Relaxed structures from a DFT study of these cases:
- interstitial Cl in Ti2AlN (P63/mmc)
- a neutral Al vacancy in Ti2AlN (P63/mmc)
- Cl trapped at a vacancy of Al in Ti2AlN (P63/mmc)
- a neutral N vacancy in Ti2AlN (P63/mmc)
- Cl trapped at a vacancy of N in Ti2AlN (P63/mmc)
- a neutral Ti vacancy in Ti2AlN (P63/mmc)
- Cl trapped at a vacancy of Ti in Ti2AlN (P63/mmc)
- Cl migration by the interstitial mechanism in Ti2AlN (P63/mmc)

They can include metastable forms, forms that only their symmetry keeps from distorting, and reference structures, such as a clean host or a free molecule. Many lattices were held, and may come from another functional. Learned potentials proposed many of the starting structures, and made any amorphous part.

A supercell (32 Al, 1 Cl, 32 N and 63 Ti atoms), relaxed in r2SCAN:
128
Lattice="-5.9597 -10.3225 0 -11.9194 0 0 0 0 -13.6221" pbc="T T T"
N -10.43 -7.746 -13.621
N -4.471 -7.743 -13.621
N -11.924 -5.159 -13.621
N -8.94 -5.161 -13.609
N -5.961 -5.159 -13.607
N -7.449 -2.582 -13.607
N -8.941 0.001 -13.621
N -0.008 -0.004 -13.617
Ti -14.905 -8.605 -12.455
Ti -11.918 -8.608 -12.455
Ti -8.945 -8.603 -12.451
Ti -5.964 -8.61 -12.454
Ti -13.414 -6.017 -12.455
Ti -11.923 -3.444 -12.451
Ti -10.439 -0.859 -12.454
Ti -10.437 -6.025 -12.446
Ti -7.453 -6.029 -12.442
Ti -4.471 -6.022 -12.447
Ti -8.948 -3.439 -12.442
Ti -5.962 -3.442 -12.445
Ti -2.978 -3.446 -12.449
Ti -7.45 -0.86 -12.447
Ti -4.473 -0.855 -12.449
Ti -1.492 -0.861 -12.436
Al -16.392 -9.464 -10.214
Al -13.408 -9.458 -10.219
Al -10.424 -9.461 -10.215
Al -7.453 -9.456 -10.214
Al -14.895 -6.882 -10.219
Al -11.924 -6.884 -10.218
Al -8.945 -6.887 -10.214
Al -5.957 -6.889 -10.215
Al -13.406 -4.296 -10.215
Al -10.437 -4.302 -10.214
Al -7.45 -4.301 -10.216
Al -4.467 -4.299 -10.218
Al -11.916 -1.725 -10.214
Al -8.944 -1.714 -10.215
Al -5.957 -1.719 -10.218
Al -2.983 -1.722 -10.217
Ti -14.9 -8.602 -7.985
Ti -11.923 -8.603 -7.987
Ti -8.939 -8.605 -7.978
Ti -5.965 -8.605 -7.98
Ti -13.412 -6.024 -7.987
Ti -10.434 -6.024 -7.985
Ti -7.451 -6.021 -7.988
Ti -4.471 -6.023 -7.987
Ti -11.922 -3.438 -7.978
Ti -8.94 -3.442 -7.988
Ti -5.963 -3.442 -7.991
Ti -2.984 -3.44 -7.98
Ti -10.435 -0.863 -7.979
Ti -7.451 -0.86 -7.987
Ti -4.471 -0.864 -7.979
Ti -1.493 -0.862 -7.986
N -14.897 -10.321 -6.818
N -8.943 -10.32 -6.806
N -13.409 -7.742 -6.813
N -10.43 -7.74 -6.817
N -7.45 -7.733 -6.809
N -4.468 -7.74 -6.818
N -11.919 -5.162 -6.817
N -8.936 -5.159 -6.821
N -5.961 -5.159 -6.82
N -2.981 -5.162 -6.821
N -13.409 -2.585 -6.807
N -10.422 -2.585 -6.808
N -7.449 -2.583 -6.82
N -4.475 -2.584 -6.806
N -5.961 0 -6.821
N 0.001 0.001 -6.802
Ti -13.403 -9.462 -5.635
Ti -16.365 -9.448 -5.64
Ti -10.451 -9.447 -5.638
Ti -7.449 -9.446 -5.643
Ti -14.896 -6.876 -5.635
Ti -11.917 -6.88 -5.637
Ti -8.941 -6.872 -5.643
Ti -5.952 -6.87 -5.647
Ti -13.408 -4.327 -5.639
Ti -10.422 -4.306 -5.642
Ti -7.444 -4.298 -5.639
Ti -4.472 -4.308 -5.643
Ti -11.905 -1.727 -5.643
Ti -8.926 -1.719 -5.646
Ti -5.967 -1.719 -5.643
Ti -2.989 -1.725 -5.649
Cl -1.505 -0.869 -3.991
Al -14.879 -8.59 -3.405
Al -11.95 -8.585 -3.403
Al -9.023 -8.492 -3.396
Al -5.889 -8.506 -3.398
Al -13.41 -6.056 -3.403
Al -10.423 -6.018 -3.404
Al -7.449 -6.008 -3.402
Al -4.479 -6.027 -3.402
Al -11.866 -3.567 -3.396
Al -3.023 -3.578 -3.405
Al -8.928 -3.446 -3.402
Al -5.975 -3.449 -3.395
Al -7.459 -0.865 -3.402
Al -10.312 -0.846 -3.398
Al -4.611 -0.829 -3.405
Ti -16.397 -9.466 -1.191
Ti -13.409 -9.463 -1.169
Ti -10.417 -9.479 -1.183
Ti -14.9 -6.88 -1.169
Ti -11.912 -6.877 -1.175
Ti -8.943 -6.867 -1.162
Ti -5.958 -6.869 -1.162
Ti -13.418 -4.281 -1.183
Ti -10.419 -4.311 -1.162
Ti -7.452 -4.302 -1.161
Ti -4.475 -4.301 -1.154
Ti -8.928 -1.725 -1.162
Ti -5.963 -1.724 -1.154
Al -3.014 -1.739 -1.15
Ti -7.455 -9.454 -1.141
Ti -11.916 -1.728 -1.141
N -7.454 -7.753 -0.001
N -13.41 -7.742 -0.001
N -2.982 -5.158 0.001
N -10.442 -2.578 -0.001
N -4.452 -2.57 -0.023
N -1.521 -2.555 -0.005
N -5.958 -0.003 0.001
N -2.974 -0.039 -0.005
